La4ScIn3 in I4/mmm / DFT-r2SCAN (remark: metallic, and in good metals electrons carry most of the heat) / B/G ratio: 2.04 / longitudinal sound velocity: 3.23 km s⁻¹ / transverse sound velocity: 1.76 km s⁻¹ / Debye velocity: 1.96 km s⁻¹ / θ_D: 187 K / minimum lattice contribution to the thermal conductivity: 0.39 W m-1 K-1
AgTe2F9 in P-1 / DFT-r2SCAN / B/G ratio: 2.50 / longitudinal sound velocity: 2.97 km s⁻¹ / transverse sound velocity: 1.52 km s⁻¹ / Debye velocity: 1.70 km s⁻¹ / θ_D: 206 K / minimum lattice contribution to the thermal conductivity: 0.55 W m-1 K-1
thiospinel NiRh2S4 / DFT-r2SCAN / B/G ratio: 2.47 / longitudinal sound velocity: 5.32 km s⁻¹ / transverse sound velocity: 2.73 km s⁻¹ / Debye velocity: 3.05 km s⁻¹ / θ_D: 359 K / minimum lattice contribution to the thermal conductivity: 0.94 W m-1 K-1
Hf2N2S in Immm / DFT-r2SCAN / B/G ratio: 2.00 / longitudinal sound velocity: 5.35 km s⁻¹ / transverse sound velocity: 2.93 km s⁻¹ / Debye velocity: 3.27 km s⁻¹ / θ_D: 381 K / minimum lattice contribution to the thermal conductivity: 0.96 W m-1 K-1
Ca5Rh2 in C2/c / DFT-r2SCAN (remark: metallic, and in good metals electrons carry most of the heat) / B/G ratio: 1.99 / longitudinal sound velocity: 4.22 km s⁻¹ / transverse sound velocity: 2.31 km s⁻¹ / Debye velocity: 2.58 km s⁻¹ / θ_D: 253 K / minimum lattice contribution to the thermal conductivity: 0.53 W m-1 K-1
Zr8Ru3Zn in P4/mmm / DFT-r2SCAN (remark: metallic, and in good metals electrons carry most of the heat) / B/G ratio: 2.19 / longitudinal sound velocity: 5.20 km s⁻¹ / transverse sound velocity: 2.77 km s⁻¹ / Debye velocity: 3.09 km s⁻¹ / θ_D: 343 K / minimum lattice contribution to the thermal conductivity: 0.83 W m-1 K-1
Ba6As2PN in P21/c / r2SCAN+rVV10 / B/G ratio: 2.66 / longitudinal sound velocity: 3.30 km s⁻¹ / transverse sound velocity: 1.65 km s⁻¹ / Debye velocity: 1.85 km s⁻¹ / θ_D: 169 K / minimum lattice contribution to the thermal conductivity: 0.34 W m-1 K-1
Ca5ScMg6 in Immm / DFT-r2SCAN (remark: metallic, and in good metals electrons carry most of the heat) / B/G ratio: 1.68 / longitudinal sound velocity: 5.39 km s⁻¹ / transverse sound velocity: 3.11 km s⁻¹ / Debye velocity: 3.45 km s⁻¹ / θ_D: 332 K / minimum lattice contribution to the thermal conductivity: 0.67 W m-1 K-1
Rb2MnV2O7 in P42/mnm / r2SCAN+U / B/G ratio: 2.32 / longitudinal sound velocity: 4.19 km s⁻¹ / transverse sound velocity: 2.20 km s⁻¹ / Debye velocity: 2.46 km s⁻¹ / θ_D: 278 K / minimum lattice contribution to the thermal conductivity: 0.69 W m-1 K-1
Mg3Ag7In2 in I4/mmm / DFT-r2SCAN (remark: metallic, and in good metals electrons carry most of the heat) / B/G ratio: 3.62 / longitudinal sound velocity: 3.75 km s⁻¹ / transverse sound velocity: 1.68 km s⁻¹ / Debye velocity: 1.90 km s⁻¹ / θ_D: 214 K / minimum lattice contribution to the thermal conductivity: 0.57 W m-1 K-1
C28H40O2 in P-1 / r2SCAN+rVV10 / B/G ratio: 1.65 / longitudinal sound velocity: 3.98 km s⁻¹ / transverse sound velocity: 2.31 km s⁻¹ / Debye velocity: 2.56 km s⁻¹ / θ_D: 377 K / minimum lattice contribution to the thermal conductivity: 1.2 W m-1 K-1
RuSeS in Fdd2 / DFT-r2SCAN / B/G ratio: 1.51 / longitudinal sound velocity: 6.40 km s⁻¹ / transverse sound velocity: 3.79 km s⁻¹ / Debye velocity: 4.20 km s⁻¹ / θ_D: 487 K / minimum lattice contribution to the thermal conductivity: 1.2 W m-1 K-1
Yb4Os7Ge6 in Im-3m / DFT-r2SCAN (remark: metallic, and in good metals electrons carry most of the heat) / B/G ratio: 1.86 / longitudinal sound velocity: 4.60 km s⁻¹ / transverse sound velocity: 2.58 km s⁻¹ / Debye velocity: 2.87 km s⁻¹ / θ_D: 334 K / minimum lattice contribution to the thermal conductivity: 0.83 W m-1 K-1
Ti2V2Pd in I4/mmm / DFT-r2SCAN (remark: metallic, and in good metals electrons carry most of the heat) / B/G ratio: 2.91 / longitudinal sound velocity: 5.97 km s⁻¹ / transverse sound velocity: 2.90 km s⁻¹ / Debye velocity: 3.25 km s⁻¹ / θ_D: 395 K / minimum lattice contribution to the thermal conductivity: 1.1 W m-1 K-1
Sr4NiO6 in R-3c / r2SCAN+U / B/G ratio: 1.72 / longitudinal sound velocity: 5.82 km s⁻¹ / transverse sound velocity: 3.33 km s⁻¹ / Debye velocity: 3.70 km s⁻¹ / θ_D: 455 K / minimum lattice contribution to the thermal conductivity: 1.2 W m-1 K-1
Sn3GeO5 in P21 / DFT-r2SCAN / B/G ratio: 1.37 / longitudinal sound velocity: 3.60 km s⁻¹ / transverse sound velocity: 2.19 km s⁻¹ / Debye velocity: 2.41 km s⁻¹ / θ_D: 282 K / minimum lattice contribution to the thermal conductivity: 0.68 W m-1 K-1
C12H8F2N2 in P21/c / r2SCAN+rVV10 / B/G ratio: 2.77 / longitudinal sound velocity: 3.55 km s⁻¹ / transverse sound velocity: 1.76 km s⁻¹ / Debye velocity: 1.97 km s⁻¹ / θ_D: 276 K / minimum lattice contribution to the thermal conductivity: 0.87 W m-1 K-1
K2EuWO4(PO4) in Ibca / DFT-r2SCAN / B/G ratio: 2.38 / longitudinal sound velocity: 4.31 km s⁻¹ / transverse sound velocity: 2.24 km s⁻¹ / Debye velocity: 2.50 km s⁻¹ / θ_D: 293 K / minimum lattice contribution to the thermal conductivity: 0.76 W m-1 K-1
Sr4GaGe3 in Pmm2 / DFT-r2SCAN (remark: metallic, and in good metals electrons carry most of the heat) / B/G ratio: 1.32 / longitudinal sound velocity: 4.25 km s⁻¹ / transverse sound velocity: 2.61 km s⁻¹ / Debye velocity: 2.88 km s⁻¹ / θ_D: 278 K / minimum lattice contribution to the thermal conductivity: 0.55 W m-1 K-1
La2Fe2Ge2N in C2/m / DFT-r2SCAN (remark: metallic, and in good metals electrons carry most of the heat) / B/G ratio: 1.90 / longitudinal sound velocity: 4.57 km s⁻¹ / transverse sound velocity: 2.54 km s⁻¹ / Debye velocity: 2.83 km s⁻¹ / θ_D: 315 K / minimum lattice contribution to the thermal conductivity: 0.75 W m-1 K-1
Ba2Ti6O13 in C2/m / r2SCAN+U / B/G ratio: 1.96 / longitudinal sound velocity: 6.96 km s⁻¹ / transverse sound velocity: 3.83 km s⁻¹ / Debye velocity: 4.27 km s⁻¹ / θ_D: 543 K / minimum lattice contribution to the thermal conductivity: 1.5 W m-1 K-1
La3Rh7Au2 in R-3m / DFT-r2SCAN (remark: metallic, and in good metals electrons carry most of the heat) / B/G ratio: 3.24 / longitudinal sound velocity: 4.35 km s⁻¹ / transverse sound velocity: 2.03 km s⁻¹ / Debye velocity: 2.29 km s⁻¹ / θ_D: 257 K / minimum lattice contribution to the thermal conductivity: 0.67 W m-1 K-1
CoGeRuO6 in P-31c / r2SCAN+U (remark: metallic, and in good metals electrons carry most of the heat) / B/G ratio: 1.97 / longitudinal sound velocity: 6.69 km s⁻¹ / transverse sound velocity: 3.68 km s⁻¹ / Debye velocity: 4.10 km s⁻¹ / θ_D: 563 K / minimum lattice contribution to the thermal conductivity: 1.7 W m-1 K-1
CaNi(SO4)2 in C2/m / r2SCAN+U / B/G ratio: 1.66 / longitudinal sound velocity: 6.15 km s⁻¹ / transverse sound velocity: 3.56 km s⁻¹ / Debye velocity: 3.95 km s⁻¹ / θ_D: 512 K / minimum lattice contribution to the thermal conductivity: 1.4 W m-1 K-1
La2AlTe in Cmcm / r2SCAN+rVV10 (remark: metallic, and in good metals electrons carry most of the heat) / B/G ratio: 1.83 / longitudinal sound velocity: 4.11 km s⁻¹ / transverse sound velocity: 2.31 km s⁻¹ / Debye velocity: 2.57 km s⁻¹ / θ_D: 241 K / minimum lattice contribution to the thermal conductivity: 0.48 W m-1 K-1
In3CrS6 in R3 / DFT-r2SCAN / B/G ratio: 2.55 / longitudinal sound velocity: 5.31 km s⁻¹ / transverse sound velocity: 2.70 km s⁻¹ / Debye velocity: 3.02 km s⁻¹ / θ_D: 327 K / minimum lattice contribution to the thermal conductivity: 0.79 W m-1 K-1
CaLa3Ru in Pm-3m / DFT-r2SCAN (remark: metallic, and in good metals electrons carry most of the heat) / B/G ratio: 2.37 / longitudinal sound velocity: 3.46 km s⁻¹ / transverse sound velocity: 1.80 km s⁻¹ / Debye velocity: 2.01 km s⁻¹ / θ_D: 181 K / minimum lattice contribution to the thermal conductivity: 0.36 W m-1 K-1
MgVPd2 in P4/mmm / DFT-r2SCAN (remark: metallic, and in good metals electrons carry most of the heat) / B/G ratio: 2.05 / longitudinal sound velocity: 5.16 km s⁻¹ / transverse sound velocity: 2.81 km s⁻¹ / Debye velocity: 3.13 km s⁻¹ / θ_D: 377 K / minimum lattice contribution to the thermal conductivity: 0.98 W m-1 K-1
Ca2MgRh2Sn3 in Cm / DFT-r2SCAN (remark: metallic, and in good metals electrons carry most of the heat) / B/G ratio: 2.01 / longitudinal sound velocity: 4.31 km s⁻¹ / transverse sound velocity: 2.36 km s⁻¹ / Debye velocity: 2.63 km s⁻¹ / θ_D: 279 K / minimum lattice contribution to the thermal conductivity: 0.64 W m-1 K-1
Ag2CdSnS4 in I-42m / r2SCAN+rVV10 / B/G ratio: 4.74 / longitudinal sound velocity: 3.98 km s⁻¹ / transverse sound velocity: 1.61 km s⁻¹ / Debye velocity: 1.83 km s⁻¹ / θ_D: 188 K / minimum lattice contribution to the thermal conductivity: 0.48 W m-1 K-1
vanadium dioxide (VO2) in C2/m / r2SCAN+U / B/G ratio: 2.46 / longitudinal sound velocity: 7.82 km s⁻¹ / transverse sound velocity: 4.02 km s⁻¹ / Debye velocity: 4.50 km s⁻¹ / θ_D: 601 K / minimum lattice contribution to the thermal conductivity: 1.8 W m-1 K-1 [experimental value: VO2 (P21/c): Debye temperature = 750 K]
MgNbRuAl in F-43m / DFT-r2SCAN / B/G ratio: 2.20 / longitudinal sound velocity: 6.33 km s⁻¹ / transverse sound velocity: 3.37 km s⁻¹ / Debye velocity: 3.77 km s⁻¹ / θ_D: 450 K / minimum lattice contribution to the thermal conductivity: 1.2 W m-1 K-1